Calculated properties

| Crystal | Symmetry | Case | observed | Method | Computed Eg [eV] |
|---|---|---|---|---|---|
| monoclinic PdGeS2Se | C2/m | under biaxial strain of -0.75% in the (010) plane | - | rev-vdW-DF2 | 0.90 |
| monoclinic GdY3Lu4O12 | Pm | - | - | HISS | 7.04 |
| TaN | P63mc | - | TaN (ε, hexagonal, P-62m): band gap 0 eV (a metal, no gap) | r2SCAN+rVV10 | 0.00 |
| trigonal MgPd3Cu2 | P-3m1 | under biaxial strain of +4.5% in the (10-10) plane | - | DFT-HSE06 | 0.00 |
| monoclinic NiPtBi3 | P21/m | uniaxially strained by +1.5% along [001] | - | DFT-HSE06 | 0.00 |
| B1 chromium monocarbide | - | (001) biaxial strain, ε∥ = -3%, ε⊥ = 0 | - | DFT-r2SCAN | 0.00 |
| tetragonal TaMnRh6 | P4/mmm | - | - | PBEsol+SOC | 0.00 |
| tetragonal PbCl2F | I4/mmm | - | - | DFT-HSE06 | 1.61 |
| orthorhombic Cd3MgS3Te | Amm2 | - | - | DFT-HSE06 | 0.34 |
| Na2Zn3Cd5P2As4 | Fmm2 | - | - | DFT-PBEsol | 0.00 |
| KLiZn3O4 | Cm | - | - | TPSS | 1.73 |
| Ta2MnPt9 | P4/mmm | on the lattice of Zr2MnPt9 | - | HISS | 0.00 |